| formula | space group | method | calculated bandgap [eV] |
|---|---|---|---|
| Si2STeSe2 | Cm | GW (G0W0 from r2SCAN) | 3.0 |